First-principles data

K4P4O8N4H4·4H2O [P2_1/c] / DFT (r2SCAN) / electron density-of-states effective mass 0.56 m_0 / effective density of states for electrons at T = 300 K 1.1e+19 cm⁻³ / energy separation to the next conduction band 0.79 eV / hole effective mass m_h* 46 m_0 / hole DOS mass m_dh 17 m_0 / effective density of states at the valence band edge at 300 K 1.8e+21 cm⁻³
CrO8Sr4Ta [Cmmm] / r2SCAN+U / electron density-of-states effective mass 3.0 m_0 / effective density of states for electrons at T = 300 K 1.3e+20 cm⁻³ / spacing of the two lowest conduction bands in the spin channel of the CBM 0.04 eV / hole effective mass m_h* 9.0 m_0 / hole DOS mass m_dh 8.8 m_0 / effective density of states at the valence band edge at 300 K 6.6e+20 cm⁻³
F6NaNiSc [P-31c] / r2SCAN+U / electron density-of-states effective mass 23 m_0 / effective density of states for electrons at T = 300 K 2.8e+21 cm⁻³ / spacing of the two lowest conduction bands in the spin channel of the CBM 0.00 eV / exchange splitting between the conduction band minima of the two spin channels 0.73 eV / hole effective mass m_h* 47 m_0 / hole DOS mass m_dh 27 m_0
Br2ClK3 [P-3m1] / r2SCAN+rVV10 / electron density-of-states effective mass 0.40 m_0 / effective density of states for electrons at T = 300 K 6.4e+18 cm⁻³ / energy separation to the next conduction band 1.34 eV / hole effective mass m_h* 3.7 m_0 / hole DOS mass m_dh 5.5 m_0 / effective density of states at the valence band edge at 300 K 3.2e+20 cm⁻³
ClNZn2 [Pna2_1] / DFT (r2SCAN) / electron density-of-states effective mass 0.28 m_0 / effective density of states for electrons at T = 300 K 3.8e+18 cm⁻³ / energy separation to the next conduction band 1.87 eV / hole effective mass m_h* 1.7 m_0 / hole DOS mass m_dh 2.8 m_0 / effective density of states at the valence band edge at 300 K 1.1e+20 cm⁻³
CaCuF6Rh [P4_2nm] / DFT (r2SCAN) / electron density-of-states effective mass 3.5 m_0 / effective density of states for electrons at T = 300 K 1.7e+20 cm⁻³ / energy separation to the next conduction band 0.00 eV / hole effective mass m_h* 30 m_0 / hole DOS mass m_dh 20 m_0 / effective density of states at the valence band edge at 300 K 2.2e+21 cm⁻³
At2OPa [R3m] / r2SCAN+rVV10 / electron density-of-states effective mass 1.1 m_0 / effective density of states for electrons at T = 300 K 3e+19 cm⁻³ / spacing of the two lowest conduction bands in the spin channel of the CBM 0.18 eV / exchange splitting between the conduction band minima of the two spin channels 0.19 eV / hole effective mass m_h* 0.49 m_0 / hole DOS mass m_dh 1.2 m_0
δ-zinc dicyanoaurate [C2/c] / DFT (r2SCAN) / electron density-of-states effective mass 3.7 m_0 / effective density of states for electrons at T = 300 K 1.8e+20 cm⁻³ / energy separation to the next conduction band 0.00 eV / hole effective mass m_h* 1.4 m_0 / hole DOS mass m_dh 3.7 m_0 / effective density of states at the valence band edge at 300 K 1.8e+20 cm⁻³
Cd2SiS4 [I-42m] / r2SCAN+rVV10 / electron density-of-states effective mass 0.27 m_0 / effective density of states for electrons at T = 300 K 3.4e+18 cm⁻³ / energy separation to the next conduction band 1.47 eV / hole effective mass m_h* 0.91 m_0 / hole DOS mass m_dh 1.4 m_0 / effective density of states at the valence band edge at 300 K 4.1e+19 cm⁻³
Cl6CsNp [R-3m] / r2SCAN+rVV10 / electron density-of-states effective mass 18 m_0 / effective density of states for electrons at T = 300 K 1.9e+21 cm⁻³ / spacing of the two lowest conduction bands in the spin channel of the CBM 0.00 eV / hole effective mass m_h* 37 m_0 / hole DOS mass m_dh 16 m_0 / effective density of states at the valence band edge at 300 K 1.6e+21 cm⁻³
C7H5ClO3 [P21/c] / r2SCAN+rVV10 / electron density-of-states effective mass 4.5 m_0 / effective density of states for electrons at T = 300 K 2.4e+20 cm⁻³ / energy separation to the next conduction band 0.00 eV / hole effective mass m_h* 3.1 m_0 / hole DOS mass m_dh 8.3 m_0 / effective density of states at the valence band edge at 300 K 6e+20 cm⁻³
F7PaPb [P2_1/m] / DFT (r2SCAN) / electron density-of-states effective mass 22 m_0 / effective density of states for electrons at T = 300 K 2.6e+21 cm⁻³ / energy separation to the next conduction band 0.00 eV / hole effective mass m_h* 1.2 m_0 / hole DOS mass m_dh 1.3 m_0 / effective density of states at the valence band edge at 300 K 3.6e+19 cm⁻³
KNaO3Te [P-3] / DFT (r2SCAN) / electron density-of-states effective mass 2.6 m_0 / effective density of states for electrons at T = 300 K 1e+20 cm⁻³ / energy separation to the next conduction band 0.59 eV / hole effective mass m_h* 2.4 m_0 / hole DOS mass m_dh 2.5 m_0 / effective density of states at the valence band edge at 300 K 1e+20 cm⁻³
Ca3Cr2LaO12Ti2 [P1] / r2SCAN+U / electron density-of-states effective mass 8.5 m_0 / effective density of states for electrons at T = 300 K 6.2e+20 cm⁻³ / spacing of the two lowest conduction bands in the spin channel of the CBM 1.87 eV / hole effective mass m_h* 2.0 m_0 / hole DOS mass m_dh 6.9 m_0 / effective density of states at the valence band edge at 300 K 4.5e+20 cm⁻³
ordered Cs1.5Na0.5AgH3 [P-3m1] / DFT (r2SCAN) / electron density-of-states effective mass 2.7 m_0 / effective density of states for electrons at T = 300 K 1.1e+20 cm⁻³ / energy separation to the next conduction band 0.82 eV / hole effective mass m_h* 1.3 m_0 / hole DOS mass m_dh 3.3 m_0 / effective density of states at the valence band edge at 300 K 1.5e+20 cm⁻³
Mg2BeBr6 [C2/c] / r2SCAN+rVV10 / electron density-of-states effective mass 0.36 m_0 / effective density of states for electrons at T = 300 K 5.4e+18 cm⁻³ / energy separation to the next conduction band 0.89 eV / hole effective mass m_h* 4.1 m_0 / hole DOS mass m_dh 5.1 m_0 / effective density of states at the valence band edge at 300 K 2.9e+20 cm⁻³